Calculated properties

With HSE06, we obtain for Mg on Al's site next to interstitial H in θ-Al2O3 [C2/m] (charge -1, spin 1/2, on the Al site with 6 O at a mean 1.93 Å, about C1 symmetry, nucleus: O with 3 Al at 1.79 to 1.95 Å and 1 Mg at 2.07 Å, 2.3 Å from the atom with the most spin) (remark: this charge is never the stable one) a ¹⁷O principal hyperfine coupling constant (smallest in magnitude) of -24.9 MHz, a ¹⁷O principal hyperfine coupling constant (middle by magnitude) of -25.0 MHz, a largest-magnitude principal value of the ¹⁷O hyperfine tensor of -41.4 MHz and a core contribution to the ¹⁷O Fermi contact term of 3.78 MHz. With HSE06, we obtain for Zr-site Mg neighboring H at an interstitial site (Mg_Zr–H_i) in monoclinic zirconium dioxide (charge 0, spin 1/2, about C1 symmetry, nucleus: O with 1 H at 1.74 Å, 2 Zr at 2.07 to 2.12 Å and 1 Mg at 2.11 Å, 2.7 Å from the atom with the most spin) (remark: this charge is never the stable one) a ¹⁷O principal hyperfine coupling constant (smallest in magnitude) of -2.04 MHz, a ¹⁷O principal hyperfine coupling constant (middle by magnitude) of -2.24 MHz, a largest-magnitude principal value of the ¹⁷O hyperfine tensor of -20.0 MHz and a core contribution to the ¹⁷O Fermi contact term of 4.81 MHz.